Simulation summary

wurtzite SiGe in P63mc, +1% uniaxial strain along [1-100] / DFT (PBE) / volume: 22.1 Å³ per atom
LiCa2V3O9 in C2 / PBE+U / lattice constant a: 9.211 Å / lattice constant b: 5.439 Å / lattice constant c: 6.610 Å / β of the conventional cell: 90.10 °
Mg5Co9P7 in P-6, +2% uniaxial strain along [0001] / DFT (PBEsol) / volume: 12.3 Å³ per atom
Hg3S2Se in P3m1, at 3 GPa / DFT (PBEsol) / elastic constant C44: 10.25 GPa / Poisson's ratio (Hill average): 0.420 / longitudinal speed of sound in a polycrystal: 3.281 km/s / transverse speed of sound in a polycrystal: 1.221 km/s / elastic Debye temperature: 140.4 K
TiO2 in P4_12_12, at 4.5 GPa / DFT (PBE) (remark: without LO-TO splitting) / highest zone-center phonon: 879 cm⁻¹; vs expt.: TiO2 (rutile, P42/mnm) at ambient pressure: highest zone-centre phonon = 826 cm⁻¹ (Raman-active B2g mode)
WNbS3Se in Pm / PBE+D3(BJ) / mean distance from the Nb site to its 6 nearest neighbours: 2.483 Å
MnFeCo2 in I-4m2 / DFT (PBE) (remark: not the ground state) / density of states within about 0.2 eV of the Fermi level: 1.421 states/eV per atom / mean Fermi velocity: 2.566 10⁵ m/s / spin polarisation near the Fermi level: 5.86 % / largest spin moment on one atom: 1.656 μB
ordered Sn0.5Ge0.5O2 in Pmn2_1 / SevenNet-0+D3(BJ) (machine-learned potential) / volume: 11.0 Å³ per atom
SrPbPBr, 2D sheet, on the lattice of SrPbPI / PET-OMat-S (machine-learned potential) / lowest optical phonon at the zone centre (negative if imaginary): 54.65 cm⁻¹
CdRh2O4 in Fd-3m / DFT (PBEsol) / calculated band gap: 0.73 eV
YMnAl in P4/nmm / DFT (PBEsol) / density: 4.794 g/cm³ / mean distance to the nearest neighbour: 2.668 Å / lattice constant a: 4.187 Å / lattice constant c: 6.749 Å / mean distance from the Al site to its 4 nearest neighbours: 2.503 Å
EuNb2O6 in P4/mmm / SevenNet-0 (machine-learned potential) / volume: 14.3 Å³ per atom
ErCoAuB2 in I-4m2 / DFT (PBEsol) / volume: 12.2 Å³ per atom
In2BP2As in Imm2 / DFT (PBEsol) / shear modulus (Hill average): 44.68 GPa / Young's modulus (Hill average): 113.1 GPa / Poisson's ratio (Hill average): 0.266 / Vickers hardness (empirical estimate): 6.746 GPa / longitudinal speed of sound in a polycrystal: 5.276 km/s
SnSi3C2Ge2 in Amm2 / MACE-MPA-0 (machine-learned potential) (remark: doubtful: it relaxed to a cell whose proportions differ from the given one's by over 8%) / formation energy: 0.29 eV per atom
SnSeTe, 2D sheet / DFT (PBE) / density of states within about 0.2 eV of the Fermi level: 0.393 states/eV per atom / mean in-plane Young's modulus of the sheet: 22.34 N/m